Simulation summary

V3WB8 (P6/mmm)
functional: DFT (r2SCAN)
density: 7.297 g/cm³
mean nearest-neighbour (NN) spacing: 1.913 Å
lattice parameter along the a axis: 6.022 Å
lattice parameter c: 3.066 Å
average distance d_avg from V to the 12 nearest atoms: 2.311 Å
average distance d_avg from W to the 12 nearest atoms: 2.338 Å

Sr4Ti3O10 (I4/mmm), Y substituting for Sr (9-fold site), 25% Y
functional: DFT (PBEsol)
remark: doubtful
total spin moment per cell: 0.200 Bohr magnetons
highest spin magnetic moment among all atomic sites: 0.062 Bohr magnetons

monoclinic WMo₃P₆As₂ (Cm, #8), Si at the P position (SiP) (site 2 of 6), 1-in-18 replacement
functional: hybrid DFT (HSE06)
substitution energy: 0.7 eV

monoclinic Cd₂SnBr₆ (C2/m, #12)
functional: rVV10
average electron effective mass: 0.49 m_0

Ga3N2P (P31m)
functional: PET-OMat-S (machine-learned potential)
V/N: 14 Å³ per atom

Ti4WGe3 (I4/mcm), (101) surface, 11.3 Å film
functional: DFT (r2SCAN)
γ_surf: 2.0 J/m^2

rhombohedral SnGeIn₄Se₈ (R3m, #160), neutral Ge on the Se site (GeSe) (next to 3 In and 1 Sn), 28-atom cell, μi = μi(pure element)
functional: DFT (PBEsol)
formation energy: 1.1 eV

rhombohedral NpO₂F₂ (R-3m, #166), two-dimensional crystal, N = 2 layers
functional: HSE06+D3(BJ)
hole effective mass mh* harmonically averaged over directions: 5.257 m_0
highest spin magnetic moment among all atomic sites: 0.816 Bohr magnetons

tetragonal MoMnIr₂ (P4/mmm, #123), neutral O in an interstitial position (Oᵢ), 32-atom cell, μi = μi(pure element)
functional: DFT (r2SCAN)
remark: doubtful: it includes the strain energy of another functional's geometry
formation energy: 0.4 eV

monoclinic Mn₂SCl₂ (C2/m, #12), neutral Mn-site vacancy (VMn), 30 atoms/cell
functional: r2SCAN+rVV10
total spin moment per cell: 3 Bohr magnetons
highest spin magnetic moment among all atomic sites: 4.466 Bohr magnetons

KRh2P2 (I4/mmm), (101) surface, 7.4 Å film
functional: DFT (PBEsol)
density of electronic states g(E) within roughly 0.2 eV on either side of the Fermi level: 0.688 states/eV per atom

tetragonal CdZn₂SSe₂ (I-4m2, #119), (1 0 0)-oriented surface, film thickness 10.0 Å
functional: HISS
ionization potential (IP): 6.5 eV

monoclinic Ga₄Al₂In₂Te₃SeS₄ (Cm, #8)
functional: rev-vdW-DF2
density: 4.481 g/cm³
mean nearest-neighbour (NN) spacing: 2.513 Å
lattice parameter along the a axis: 33.06 Å
b lattice parameter: 3.908 Å
lattice parameter c: 6.748 Å
conventional unit cell angle β: 101.6 °

tetragonal CaPb (P4/mmm, #123), (1 1 0)-oriented surface, film thickness 10.1 Å
functional: DFT (PBEsol)
remark: doubtful
density of electronic states g(E) within roughly 0.2 eV on either side of the Fermi level: 0.485 states/eV per atom

Hf4Fe4Ir2Rh2Al3In (Fmm2)
functional: hybrid DFT (HSE06)
V/N: 15 Å³ per atom

PtNi2 (C2/m), (010) surface, 7.3 Å film
functional: hybrid DFT (HSE06)
remark: doubtful: it includes the strain energy of another functional's geometry
γ_surf: 1.7 J/m^2